First-principles data

According to RPBE, three-coordinated Ge defect (2 × Ge, 1 × O neighbors) near the interface of Ge(001) with SiO2 (0.6 Å into the Ge from interface 1, total charge 0, reaction: Ge• + HCl → Ge-Cl + H) (remark: one path at one site in one model; the released atom ends up bonded, not free; an end point may not be fully relaxed; may include a change elsewhere in the stack; not checked against measurements) has an energy of the final state with respect to the neutral dangling bond plus free HCl of 2.09 eV.